Crystal	System	Theory	Remark	Net W growth per cycle (400 °C) [atoms/nm²]
two-step (AB) thermal ALD of W on single-crystal W(110), A = WOCl4, B = H2	doses: 10 Pa for 2 s then 100 Pa for 10 s, with 5 s purges	a mean-field microkinetic model on rev-vdW-DF2 (worse than guessing on published processes)	this model missed its lab check; depends on steps whose barriers are unknown; by-products leave only because the model's crowding weakens their binding; self-limited growth	0.66